Computed values

Formula	System	Theory	Remark	Energy difference ΔE with respect to O at the surface adsorption site [eV]
interstitial O in the subsurface of Si-terminated Mo$_{3}$Si(110)	the most weakly bound atom of an adsorbed layer of 10.3 O atoms/nm² (7 per cell), with the others left on the surface, most stable site 2.15 to 4.3 Å deep	rev-vdW-DF2	this method missed its lab check on pure metals	3.07
O at a subsurface interstitial site of Ru(10$\bar{1}$0)	the most weakly bound atom of an adsorbed layer of 10.1 O atoms/nm² (7 per cell), with the others left on the surface, most stable site 2.15 to 4.3 Å deep	r2SCAN+rVV10 on rescaled rev-vdW-DF2 geometries	the same calculation in rev-vdW-DF2 missed its lab check on pure metals; metastable, as a structure with another adatom moved lies lower	3.12
atomic oxygen occupying a subsurface interstice of aluminum/cobalt-terminated CoAl(110)	the most weakly bound atom of an adsorbed layer of 4.4 O atoms/nm² (3 per cell), with the others left on the surface, most stable site 2.15 to 4.3 Å deep	BEEF-vdW on rescaled rev-vdW-DF2 geometries	the same calculation in rev-vdW-DF2 missed its lab check on pure metals; magnetic, but relaxed without spin	3.19
subsurface interstitial O under the Pt(111) surface	the most weakly bound atom of an adsorbed layer of 10.6 O atoms/nm² (5 per cell), with the others left on the surface, most stable site 2.15 to 4.3 Å deep	r2SCAN+rVV10 on rescaled rev-vdW-DF2 geometries	the same calculation in rev-vdW-DF2 missed its lab check on pure metals; the layer reconstructs the surface, and other reconstructions may be lower; a whole plane shifted sideways, so it may depend on the slab's size; metastable, as a structure with a displaced host atom lies lower	1.58